Computed values

Q: What does PET-OMat-S (machine-learned potential) give for Ti$_{2}$CoIrGe$_{2}$ [Pmc2$_{1}$]?
A: The shear modulus (VRH average) is 69.17 GPa, the isotropic Young's modulus in the Voigt–Reuss–Hill (VRH) scheme is 182.9 GPa, the maximum phonon frequency at Γ (simulation cell) is 302.4 cm^-1, the mixing enthalpy with respect to Pnma TiIrGe and Pnma TiCoGe is -2.092 meV per atom, the Hill-averaged Poisson ratio is 0.322 and the speed of sound (longitudinal, polycrystalline) is 5.333 km s⁻¹.

Task: estimate the HSEsol result for a (100)-oriented surface of Rh$_{2}$AgGa$_{2}$ [P4/mbm] (7.1 Å thick film).
Answer: vacuum work function 4.49 eV